- hydroxylated monoclinic ZrO2(-111), with 4.5 bridging OH per nm², reaction (O)2Zr(NEtMe)2* + H2O → (O)2Zr(NEtMe)(OH)* + HNEtMe (co-reactant's ligand exchange; following O-H* + Zr(NEtMe)4 → O-Zr(NEtMe)3* + HNEtMe and then O-H* + O-Zr(NEtMe)3* → (O)2Zr(NEtMe)2* + HNEtMe; the grafted Zr is bonded to four O of the surface), 1.33 nm² cell: rev-vdW-DF2//r2SCAN+rVV10 (remark: not checked against measurements; the reference surface relaxed to a lower form) reaction energy at the most stable site found, from separated reactants to separated products -0.60 eV
- amorphous SiO2 with 4.1 OH per nm², C atom (in C12H14Hf; bonded to 3 H and C; one of 2 alike) of the adsorbed product of the step O-H* + O-Hf(MeCp)2(OMe)* → (O)2Hf(MeCp)2* + MeOH (earlier: Hf(MeCp)2Me(OMe) binds at O-H and loses Me as CH4), coverage 0.69 per nm²: HSE06 ΔSCF on r2SCAN+rVV10 geometries (remark: not checked against measurements; one small patch, and a learned potential made the glass; the surface is metastable, as it has a lower form; the product may have lower forms) core-level C 1s binding-energy shift (relative to C bonded to 3 H and C in gaseous Hf(MeCp)2Me(OMe)) 0.20 eV
- N at a subsurface interstitial site of Cu(110), N coverage of 1.8 atoms/nm², most favorable site at most 2.15 Å beneath the surface: RPBE on rescaled rev-vdW-DF2 geometries (remark: the same calculation in rev-vdW-DF2 missed its lab check on pure metals; a host atom moved far off its site) energy change on absorbing one nitrogen atom from NH<sub>3</sub> gas, leaving 3/2 H<sub>2</sub> in the gas phase (negative if energy is released) 2.81 eV, E − E(N on surface) 0.58 eV
- reaction SiFCH3* → SiCH3* + F* on Si-terminated ZrSi2(021) (axes c < a < b): harmonic transition-state theory on RPBE//rev-vdW-DF2 (remark: the barrier may be too low, as DFT didn't follow the whole path) base-10 logarithm of the forward reaction rate constant in s⁻¹ at 200 °C 6.3, base-10 logarithm of the forward reaction rate constant in s⁻¹ at 300 °C 7.4, base-10 logarithm of the forward reaction rate constant in s⁻¹ at 400 °C 8.2, log10 of the site-normalized backward rate constant in s⁻¹ at unit coverages, 300 °C 5.4
- Si-Ge bond oxidation in an aqueous medium with H<sub>2</sub>O<sub>2</sub> as the oxidizing agent (SiGe represented by a SiH<sub>2</sub>(GeH<sub>3</sub>)-GeH<sub>3</sub> cluster), stepwise oxidation mechanism, 6 additional explicit waters, etchant concentration 1 mol/L: ωB97M-V/SMD//B3LYP-D4 (remark: this method missed its lab check) electronic complexation energy (reactant complex minus separated reactants) -21.5 kJ/mol, TS1 electronic energy relative to infinitely separated reactants (Si-O bond forming, H transferring) 43.6 kJ/mol, electronic energy change on forming the intermediate adduct from the isolated reactants 41.3 kJ/mol, electronic energy of the second transition state relative to the separated reactants (Ge-O forms, Si-Ge breaks, O-O breaks and 3 H transfers) 76.3 kJ/mol
- indium zinc oxide (amorphous, 1 In per 1 Zn), Zn atom (with a share of the trapped electrons; neighbours O at 1.94 and 1.99 Å; H at 1.88 Å; nearest metal Zn at 2.76 Å; 1.88 Å from the defect) at an O vacancy holding one H (charge -1; as H on metal; the missing O was bonded to 1 In and 2 Zn; nearest metals Zn at 1.8 Å, In at 2.4 Å, Zn at 2.4 Å, In at 3.4 Å and Zn at 3.7 Å): HSE06 on r2SCAN geometries (remark: such values missed their lab check; a learned potential made the glass; it may ionize in a larger cell; metals trap two of the electrons, and in HSE06 such forms are almost never as stable as charge +1) zinc-67 quadrupolar coupling C_Q 15.4 MHz, η<sub>Q</sub> 0.79
- HfF<sub>3</sub>-NHHf(OH)<sub>3</sub> + H2O reaction (aq, Hf–N cleavage, cluster model of oxidized Hf nitride surface), pure-water hydrolysis, 3 explicit water molecules added: ωB97M-V/SMD//B3LYP-D4 (remark: this method missed its lab check; the metal has fewer neighbors than in many solids, so may react far more easily than its film; the metal may hold too few waters; ωB97M-V's barriers on metals are below measured ones; forms with a further bridge, which can be much lower, were left out) gas-phase electronic contribution to the activation free energy at 25 °C 71.6 kJ/mol, implicit solvation contribution to the free energy barrier at 25 °C 0.7 kJ/mol, zero-point vibrational energy (ZPVE) contribution to the Gibbs energy of activation at 25 °C -7.8 kJ/mol, thermal enthalpy component of the free energy barrier at 25 °C 2.6 kJ/mol, −TΔS‡ at 25 °C -6.9 kJ/mol
- clean W(110), C atom (bonded to H, 2 C and Mo, and to W of the surface; C-C 1.43 Å, C-Mo 2.26 Å, C-surface W 2.45 Å) of intact adsorbed Mo(C6H6)2, coverage 0.88 × 10¹⁴ cm⁻²: RPBE ΔSCF on r2SCAN+rVV10 geometries (remark: its lab check passed, but had no case like this; partly dissociated, with a bond stretched by over 18%) binding energy of the C 1s photoemission line (zero at the Fermi level, calibrated using one measured line) 284.86 eV
- beta-Si<sub>3</sub>N<sub>4</sub> (10-10) (clean surface), surface Si atom (bonded to 3 N, and to O of the adsorbate; 0.3 Å above the adsorbate-free surface's top heavy atom; one of 2 alike) beside reacted acetylacetone (enol) (split into C5H7O2 (on Si) and H (on N)), coverage 0.76 × 10¹⁴ cm⁻²: HSE06 ΔSCF on r2SCAN+rVV10 geometries (remark: its lab check passed, but had no case like this; other products may be lower) BE(Si 2p3/2) relative to E<sub>vac</sub> of the surface prior to adsorption (single-line experimental calibration) 108.21 eV, Si 2p3/2 binding energy shift relative to the substrate peak 0.78 eV
- Ta3N5 [Cmcm], Mn on Ta's site, on the 8f site with 6 N neighbours at a mean 2.09 Å: r2SCAN with HSE06 band edges (remark: a further charge may be stable; this method missed its lab check) upper limit of the stable charge-state range 1 e
- monoclinic HfO2 [P21/c], In on Hf's site next to interstitial H, net spin 1 μB at charge -1 and 0 μB at charge -2, in a metastable form at charge -1: DD-r2SCAN (remark: one charge is never the lowest (negative U); the pair isn't bound at some charges) offset ΔQ of the potential energy curve minima for charge states -1 and -2 3.67 amu^½ Å, largest atom displacement on changing charge state, -1/-2 0.53 Å
- gas-phase silylation Mo((CH3)3CN)2Cl2 + SiH4 → Mo((CH3)3CN)2(SiH3)Cl + HCl: PW6B95-D3(BJ)//ωB97X-D3(BJ) (remark: not checked against measurements) activation enthalpy ΔH‡ at 298 K for the singlet pathway from isolated reactants 124.3 kJ/mol
- amorphous InGaZnO4 with 6.9 OH per nm², surface O atom (bonded to Ga, and to Mo of the adsorbate; 0.6 Å below the adsorbate-free surface's top heavy atom) beside the adsorbed product of the step O-MoF5* + H2O → O-MoF4(OH)* + HF (earlier: MoF6 binds at O-H and loses F as HF), coverage 0.86 per nm²: HSE06 ΔSCF on r2SCAN+rVV10 geometries (remark: its lab check passed, but had no case like this; one small patch, and a learned potential made the glass; the surface is metastable, as it has a lower form; the product may have lower forms; less sure, as electrons probably drifted into a level that the hole pulls down) BE(O 1s) relative to E<sub>vac</sub> of the surface prior to adsorption (single-line experimental calibration) 536.67 eV, O 1s binding energy shift relative to the substrate peak 2.13 eV
- amorphous indium gallium magnesium oxide (In:Ga:Mg = 1:1:1 in atomic ratio) with interstitial hydrogen, structure 5, 154 atoms per cell, E<sub>F</sub> = E<sub>C</sub>, μ = ½E(H<sub>2</sub>): DFT-r2SCAN (remark: a learned potential made the glass; the activation energy is too high, to judge by measurements on In-Ga-Zn oxides) formation plus migration energy for long-range diffusion, from the lowest-energy site, charge state +1 0.65 eV
- wurtzite GaN [P6<sub>3</sub>mc], Ge–Cd defect pair (Ge<sub>Ga</sub>–Cd<sub>Ga</sub>), charge +1, spin 1/2, about C1 symmetry, nucleus: Ga with 4 N at 1.93 to 1.95 Å, 1.95 Å from the atom with the most spin, the higher in isotropic coupling's size of 2 such: DD-PBE0 on HSE06 geometries ⁶⁹Ga nuclear quadrupole coupling eQV_zz/h 13.0 MHz, net spin within the atom's Voronoi cell -0.005 electrons
- O-deficient Sr-doped monoclinic ZrO<sub>2</sub> (P21/c), 3.12% of cations replaced by Sr, 1.56% of O sites vacant to balance the dopant and 3.12% more vacant and uncompensated, fully relaxed Zr<sub>31</sub>SrO<sub>61</sub> supercell, one special quasi-random structure: r2SCAN+rVV10 density ρ 5.763 g cm⁻³, effective phonon frequency of the polar modes 346 cm⁻¹
- additional B atom in a-Ta<sub>36</sub>Si<sub>14</sub>N<sub>50</sub>, in one cell, at the highest saddle of the easiest endless path, with nearby atoms N 1.54, N 1.57, Si 2.08, Ta 2.34, Ta 2.34, Ta 2.79 Å away: DFT-r2SCAN (remark: a learned potential made the glass) Bader charge Q<sub>B</sub> of boron 0.57 e, est. partial vol. of B 1.6 Å³, displacement of the most displaced host atom (Si) 0.80 Å
- amorphous Si2N2O with 1.7 NH2, 3.4 OH and 3.4 NH per nm², etch step (*N)(*O)2Si(NH2) + HCl(g) → (*O)2SiCl(NH2) + *NH (HCl breaking the Si-N back bond), at the Si that starts bonded to O at 1.63, O at 1.64, N at 1.71 and N at 1.72 Å, whose 1.72 Å bond breaks, 1.18 nm² cell: r2SCAN+rVV10 (remark: its edge-sharing tetrahedra may be unusually reactive; one patch of a glass that a learned potential made; one site of one small amorphous model; the surface is metastable, as it has a lower form) length of the new silicon–chlorine bond in the reaction product 2.11 Å, length of the new nitrogen–hydrogen bond in the reaction product 1.01 Å
- shorted capacitor of wurtzite Al0.67Sc0.33N (0001) on Mo(110) and under Ru(0001), 8 cation planes thick, ordered alloy with zigzag chains of the rarer cation, bcc Mo and hcp Ru strained to fit the film, abrupt single-domain model, polarized away from the top interface, planes counted from the interface that the polarization points away from: r2SCAN+rVV10 (remark: not checked against measurements) PDOS of cation plane 7 at the Fermi level 0.011 per eV per cation, PDOS of cation plane 8 at the Fermi level 0.052 per eV per cation
- breakdown of Hf(HI)NI already adsorbed on Hf/N-terminated HfN(100) into HfNI* and HI*: r2SCAN+rVV10//rev-vdW-DF2 (remark: the same calculation in rev-vdW-DF2 missed its lab check; a lower path, on which other bonds change too, may exist; freeing the products takes more than this barrier; the saddle is mainly another motion than the bond's breaking; a reactant or product has no intact minimum) activation barrier relative to the adsorbed reactant 0.32 eV
- AlH2Cp adsorbed on Al-terminated D023-ZrAl3(110): optB88-vdW//rev-vdW-DF2 (remark: the same calculation in rev-vdW-DF2 missed its lab check) formation energy (against AlH2Cp(g)) -2.41 eV, formation energy referenced to solid Al and gas-phase CH<sub>4</sub> and H<sub>2</sub> 4.00 eV
- an intermediate of the gas-phase insertion HfF4 + SiHCl → Hf(SiHClF)F3, singlet, with both the old and the new bonds: ωB97M-V//ωB97X-D3(BJ) (remark: not checked against measurements) enthalpy relative to the separated reactants at 298 K -111.5 kJ/mol
- W<sub>2</sub>C [P-31m], vacancy-assisted Li migration, on the W sublattice, in a pair with one W vacancy: optB86b-vdW on r2SCAN geometries (remark: not checked against measurements; activation energies built on it missed their lab check) energy barrier for migration parallel to [001] 3.07 eV, E<sub>m</sub> (3D), upper bound 3.12 eV, maximum saddle-point energy of the dopant-moving jumps, with the lowest dopant–vacancy pair as zero 1.20 eV
- dissociation of adsorbed CCHNH into adsorbed CCHN and H on the Co/Si-terminated CoSi<sub>2</sub>(110) surface: rev-vdW-DF2 (remark: this method missed its lab check) activation barrier relative to the adsorbed reactant 1.20 eV
- hydrogen-free silicon oxycarbide glass with 9 atomic percent carbon (simulated as Si<sub>42</sub>C<sub>10</sub>O<sub>64</sub>), reaction Si-C + H2S → Si-SH + H-C of one molecule with one Si-C bond, Si–C site (1.97 Å, chosen for a low product energy): attacked Si bonded to 3 O, 1 C, leaving C to 4 Si, angles 100°, 110°, 111° relative to the bond: r2SCAN+rVV10 (remark: the glass is a bond-switching model) zero-point energy correction to the pre-reaction complex energy (relative to the free gas and the empty glass) 0.05 eV, ΔZPE of reaction (vs. free molecule + bare glass) 0.16 eV
- gas-phase abstraction Cu(P(CH3)3)Cp + NH2 → Cu(P(CH2)(CH3)2)Cp + NH3: transition-state theory with Eckart tunneling on r2SCAN-D4//ωB97X-D3(BJ) (remark: not checked against measurements; overstated, as the saddle lies below the reactants) log10 k<sub>HPL</sub> at 100 °C (k in cm³/molecule/s) -9.9, log10 k<sub>HPL</sub> at 200 °C (k in cm³/molecule/s) -10.6, log10 k<sub>HPL</sub> at 300 °C (k in cm³/molecule/s) -11.1, log10 k<sub>HPL</sub> at 400 °C (k in cm³/molecule/s) -11.4
- MgO [Fm-3m], Ga on Mg's site next to a vacancy of O, charge 0, spin 1/2, about C4v symmetry, nucleus: Ga with 5 O at 2.23 to 2.34 Å, part of the defect and with the most spin: DFT-HSE06 ⁶⁹Ga nuclear quadrupole coupling eQV_zz/h -17.7 MHz, quadrupolar asymmetry parameter η<sub>Q</sub> 0.00, net spin within the atom's Voronoi cell 0.236 electrons, spin-up minus spin-down s occupation in the atom's PAW sphere 0.262 electrons, integrated p spin density inside the atomic PAW sphere -0.006 electrons, d-orbital spin population in the atom's PAW sphere -0.002 electrons
- bare Nb(110), ordered monolayer of the phosphonic acid C12H27O3P (R-PO(OH)2 → RPO3H* + ½ H2, R = dodecyl), 4.34 molecules per nm², 1 per cell: optB88-vdW on rev-vdW-DF2 geometries (remark: not checked against measurements) ΔE<sub>rxn</sub> per molecule (vs uncoated surface + gas, negative if favourable) -4.51 eV
- bulk CdF2 [Fm-3m], etch reaction CdF2(s) + HBr(g) → CdFBr(g) + HF(g): HSE06-D3(BJ)//r2SCAN+rVV10 (remark: only r2SCAN+rVV10 has a lab check's verdict) overall reaction energy, normalised to the number of atoms removed 1.75 eV
- Al2O3 on 4H-SiC(0001), O atom (bonded to 3 Al at 1.76 to 1.89 Å; 3.9 Å from the defect's centre; 4.3 Å into the amorphous Al2O3 from the interface at the C face (000-1) of 4H-SiC) at an O vacancy (charge 0; 2.1 Å into the amorphous Al2O3 from the interface at the C face (000-1) of 4H-SiC) in a stack: r2SCAN ΔSCF on HSE06 geometries (remark: atoms' shifts narrowly missed their lab check; one small model of the interface) XPS binding-energy shift of O 1s from the same atom's defect-free value 0.12 eV
- hydroxylated α-Al2O3(0001), with 15.3 bridging OH per nm², reaction O-AlMe(OiPr)* + N2O → O-Al(OMe)(OiPr)* + N2 (oxidant's insertion; following O-H* + AlMe2(OiPr) → O-AlMe(OiPr)* + CH4; the grafted Al is bonded to one O and one OH of the surface), 1.37 nm² cell: r2SCAN+rVV10 position of the slab's highest filled level on the vacuum scale prior to the reaction step -5.76 eV, E<sub>LUMO</sub> − E<sub>vac</sub> of the slab before reaction -0.89 eV, surface-normal dipole of the simulation cell at the TS minus that of the surface before reaction (positive outwards) -0.03 e Å
- clean, 2×1-reconstructed (001) face of silicon, gain peak (mostly the Si-H stretch of SiH bonded to three Si) in the infrared difference spectrum (after less before, reacting groups only, field normal to the surface, 20 cm-1 line width) of the step GeH3CH3(g) → GeH2CH3* + H* (at the two atoms of one dimer (bare Si and bare Si)), cell covering 2.4 square nanometres: r2SCAN+rVV10 (remark: the product may have lower forms) harmonic vibrational frequency 2157 cm⁻¹